* palladium cluster (n = 3) on a monolayer WSe₂ support, most favorable lying-down configuration: r2SCAN+rVV10 shortest Pd-Pd distance within the cluster 2.80 Å, shortest distance to a surface Se atom 2.39 Å, net Bader charge on the cluster 0.05 e, net Hirshfeld spin moment on the cluster 0.0 μB, adhesion energy against the free cluster frozen in this shape (positive if bound) 4.02 eV
* a 6-atom Pd cluster on bare θ-TaN(0001), ending in Ta, lowest heaped or upright form: DFT (PBEsol) shortest Pd-Pd distance within the cluster 2.57 Å, shortest distance to a surface Ta atom 2.59 Å, net Bader charge on the cluster -3.09 e, net Hirshfeld spin moment on the cluster 0.0 μB, adhesion energy against the free cluster frozen in this shape (positive if bound) 19.56 eV
* Pd_6 on TiN(111) with the next N plane completely substituted by NH groups, lowest-energy non-flat-lying structure: r2SCAN+rVV10 (remark: an idealized termination) shortest Pd-Pd distance within the cluster 2.55 Å, shortest distance to a surface H atom 2.13 Å, net Bader charge on the cluster 0.12 e, net Hirshfeld spin moment on the cluster 0.2 μB, adhesion energy against the free cluster frozen in this shape (positive if bound) 3.92 eV
* Pd_6 on clean β-Mo₂N(001), lowest-energy non-flat-lying structure: DFT (PBEsol) shortest Pd-Pd distance within the cluster 2.53 Å, shortest distance to a surface N atom 2.02 Å, net Bader charge on the cluster -1.66 e, net Hirshfeld spin moment on the cluster 0.0 μB, adhesion energy against the free cluster frozen in this shape (positive if bound) 14.64 eV